DFT results

| formula | system | functional | remark | result |
|---|---|---|---|---|
| substitutional Ga on an Hf site near the amorphous HfO₂/amorphous InGaZnO₄ interface | at a depth of 0.6 Å in amorphous HfO₂ from interface 2, 8-fold coordinated by O | DFT (r2SCAN) | one site in one model; shallow levels aren't counted | stable charge state at the VBM of amorphous InGaZnO₄ 1 e; charge state of lowest formation energy at the conduction band minimum of amorphous InGaZnO₄ -1 e |
| hydroxylated m-HfO₂(1̄11) with terminal and bridging OH coverages of 2.3 and 2.3 nm⁻² | C atom (bonded to O and Co, and to O of the surface) of intact adsorbed Co(CO)3(NO), θ = 0.76 nm⁻² | HSE06 ΔSCF on r²SCAN+rVV10 geometries | not checked against measurements; a bond of the surface opens; less sure, as electrons probably drifted into a level that the hole pulls down | C 1s core-level shift with respect to the C atom bound to O and Co in gaseous Co(CO)₃(NO) -1.53 eV |